DFT results

compound, space group, case, observed, theory, ionization energy [eV]
CsBF4(010) surface, Pnma, thickness t = 8.7 Å, -, LDA, 8.4
AuNa3O2(100) surface, P4_2/mnm, thickness t = 4.8 Å, -, r2SCAN+D3(BJ)-ATM, 3.3
Mg2Si3O8(110) surface, C2/m, thickness t = 14.2 Å, -, optB88-vdW, 7.7
KCuTe, P-6m2, "(11-20) surface, 15.4 Å film", -, HLE16, 4.8
HgCd3SeTe3(010) surface, Cm, thickness t = 4.5 Å, -, r2SCAN, 5.6
LaInOSe2, P4/nmm, "(100) surface, 8.2 Å film", -, BLYP, 4.2
ZnTe(11-20) surface, P6_422, thickness t = 5.0 Å, ZnTe (phase not stated): ionisation energy 5.76 eV (photothreshold), HSE06, 5.4
Sn3Se2S4, P-1, "sheet, 2-layer slab", -, rev-vdW-DF2, 6.6
ZnSnCdO3(010) surface, P2_1/m, thickness t = 4.4 Å, -, PBEsol, 5.5
Mg3BN3(0001) surface, P6_3/m, thickness t = 11.2 Å, -, MVS, 5.2
Cd3Mg2S3Se2(100) surface, Imm2, thickness t = 4.2 Å, -, PBEsol, 5.9
SnGeSi(010) surface, Imma, 6.3 Å film with H-terminated surfaces, -, HSE06, 4.4